Computed values

Calculations on EuAsO2Br [P21/m] with HSE06 yield a calculated Eg (direct) of 2.45 eV.
With r2SCAN+rVV10 shifted to the HSE06 gap, we obtain for wurtzite cadmium(II) selenide a long-wavelength index of refraction of 2.47, an ε_inf of 6.08, a refractive index at 589 nm of 2.67, a long-wavelength birefringence of 0.010, a refractive-index anisotropy at 589 nm of 0.032 and an energy at which direct absorption first reaches 1 per micrometre of 1.62 eV. As measured, it has a refractive index of 2.6, an electronic permittivity of 6.35 (wurtzite) and a size of the birefringence of 0.019 (single crystal, positive (ne > no)).
Calculations on Ag₅Co₂F₁₂ [C2/m] with HSE06 yield a calculated band-gap energy of 1.56 eV.
With r²SCAN, we obtain for Mg₃Ag₁₂In [P4/mmm] a formation energy of -0.11 eV atom⁻¹.
Calculations on CdHfCl₆ [P3̄1c] with r2SCAN+rVV10 yield a Hf–Cl nearest-neighbor distance of 2.46 angstrom and a Cd–Cl nearest-neighbor distance of 2.63 angstrom.
Calculations on Ho4IrIn [F-43m] with r²SCAN yield a D(EF) of 0.59 per eV per atom.
With HSE06, we obtain for Cu2MgSe2 [R-3m] a calculated Eg (direct) of 1.39 eV and a calculated band gap including spin-orbit coupling of 1.30 eV.
Calculations on NbCuGe [I4/mmm] with r²SCAN yield an atomic volume of 14.8 Å³ per atom.
Calculations on the 121Sb Mössbauer effect in Rb₄La₃SbS₈ [R3̄m] with r2SCAN+rVV10 yield a Sb isomer shift relative to InSb of -8.65 mm/s, a nuclear quadrupole coupling constant of antimony of 1.15 mm/s, an EFG tensor eigenvalue Vzz for Sb of -2.62 ×10²¹ V/m² and a (Vxx − Vyy)/Vzz at the Sb site of 0.00.
Calculations on Ni₅Zn₄Ga [P4/mmm] with r²SCAN (remark: metallic, and in good metals electrons carry most of the heat) yield a Pugh's ductility index (B/G) of 2.78, a speed of sound (longitudinal) of 5.33 km/s, a vt of 2.63 km/s, a mean sound speed of 2.95 km/s, a Debye temperature TD of 388 K and a minimum phonon thermal conductivity of 1.1 W/(m K).
With r²SCAN, we obtain for Mg₈Ru [I4/mmm] a Ru 4d contribution to N(EF) in states per eV per Ru atom of 0.56.
With r²SCAN, we obtain for Zr₂TiInC [P4/mmm] (remark: metallic, and in good metals electrons carry most of the heat) a Pugh's ductility index (B/G) of 1.73, a speed of sound (longitudinal) of 6.11 km/s, a vt of 3.49 km/s, a mean sound speed of 3.88 km/s, a Debye temperature TD of 442 K and a minimum phonon thermal conductivity of 1.1 W/(m K).
Calculations on LuPdAl [P6̄2m] with r²SCAN yield an Al 3p electron count per atom (filled states) of 2.3 and a barycentre of the filled part of the Al 3p band referenced to the Fermi energy of -2.82 eV.
Calculations on Na₃CeNp₂S₆ [C2/m] with r²SCAN yield a Np–S nearest-neighbor distance of 2.82 angstrom, a Ce–S nearest-neighbor distance of 2.86 angstrom and a Na–S nearest-neighbor distance of 2.94 angstrom.
With r2SCAN+U, we obtain for Mn₂Cm₂O₇ [Fd3̄m] an O 2p electron count per atom (filled states) of 4.9 and a barycentre of the filled part of the O 2p band referenced to the Fermi energy of -3.77 eV.
With r²SCAN, we obtain for Ac₂MgSnO₆ [P2₁/c] a density of states effective mass for electrons of 0.40 mₑ, a NC (300 K) of 6.4e+18 cm⁻³, a CB1–CB2 separation of 0.73 eV, a hole effective mass mh* of 2.0 mₑ, a m*_DOS,h of 1.9 mₑ and a valence band effective density of states Nv at 300 K of 6.4e+19 cm⁻³.